Computed values

According to GFN1-xTB (tight binding), ordered AlAs0.5P0.5 (P4/mmm) (1 + 1 superlattice) has a polycrystalline shear modulus in the Voigt-Reuss-Hill approximation of 39.44 GPa, a Young's modulus (Voigt–Reuss–Hill average) of 103.2 GPa, a ν_VRH of 0.308, a longitudinal wave speed cL in a polycrystal of 5.986 km/s, an aggregate shear-wave velocity VS of 3.154 km/s and a θD from the mean sound velocity of 410.4 K.
According to PET-OMat-S (machine-learned potential), Cu3TeSe (Pmm2) (3 + 3 superlattice) has a polycrystalline shear modulus in the Voigt-Reuss-Hill approximation of 21.12 GPa, a Young's modulus (Voigt–Reuss–Hill average) of 57.46 GPa, a ν_VRH of 0.360, a longitudinal wave speed cL in a polycrystal of 3.666 km/s, an aggregate shear-wave velocity VS of 1.713 km/s and a θD from the mean sound velocity of 217.8 K.